K2CuAs [Cmcm, No. 63] was studied in r2SCAN+rVV10, where its density equals 3.32 g/cm³, its energy above competing phases equals -27 meV/atom and its cohesive energy equals 2.70 eV/atom. NbRuAs [P-62m, No. 189] was studied in r2SCAN, where its density equals 9.68 g/cm³, its cohesive energy equals 5.69 eV/atom and its states at Fermi level equals 0.745 per eV per atom. Bi2ZnPdO6 [P21/c, No. 14] was studied in r2SCAN, where its density equals 9.13 g/cm³, its energy above competing phases equals 51 meV/atom and its cohesive energy equals 3.81 eV/atom. LiNiAs [R-3m, No. 166] was studied in r2SCAN, where its density equals 5.28 g/cm³, its energy above competing phases equals 94 meV/atom, its cohesive energy equals 3.52 eV/atom and its states at Fermi level equals 0.42 per eV per atom. Within r2SCAN+rVV10, K2LiBAs2 [Immm, No. 71] is found to have a density of 2.49 g/cm³ and a cohesive energy of 3.07 eV/atom. BaBiO2Br [I4mm, No. 107] was studied in r2SCAN, where its density equals 6.66 g/cm³ and its cohesive energy equals 4.31 eV/atom. Rb4Nb3SbO12 [R-3m, No. 166] was studied in r2SCAN, where its density equals 5.91 g/cm³, its energy above competing phases equals 56 meV/atom and its cohesive energy equals 5.37 eV/atom. Within r2SCAN, molybdenum diphosphide [P-6m2, No. 187] is found to have a density of 5.33 g/cm³, an energy above competing phases of 9 meV/atom, a cohesive energy of 4.68 eV/atom and a states at Fermi level of 0.02 per eV per atom. Within r2SCAN+rVV10, Hg3ZrTe2Br6 [P-3m1, No. 164] is found to have a density of 5.91 g/cm³, an energy above competing phases of 10 meV/atom and a cohesive energy of 2.75 eV/atom. Heusler Cu2ZnAl was studied in r2SCAN, where its density equals 7.21 g/cm³, its energy above competing phases equals 12 meV/atom, its cohesive energy equals 3.39 eV/atom and its states at Fermi level equals 0.17 per eV per atom. Within r2SCAN, palladium diphosphide [C2/c, No. 15] is found to have a density of 5.52 g/cm³, an energy above competing phases of -166 meV/atom and a cohesive energy of 4.12 eV/atom. As measured, it has a density of 5.631 g/cm³ (NiP2 type, calculated from the unit cell). Within r2SCAN+rVV10, Na3BAs2 [R-3c, No. 167] is found to have a density of 2.65 g/cm³ and a cohesive energy of 3.02 eV/atom.